First-principles data

Formula & Space group & Functional & Re εr at 633 nm wavelength & Dielectric loss factor ε″ at 633 nm wavelength \\
\hline
tetragonal Ir2RhTi3 & P4/mmm & r2SCAN & 9.9 & 24 \\
tetragonal Ga2InGe2 & I4/mmm & r2SCAN & -7.0 & 45 \\
hexagonal TlPtLa & P-62m & r2SCAN & -6.3 & 19 \\
rhombohedral NaNiC2O6 & R-3 & r2SCAN+U & 2.0 & 1.1 \\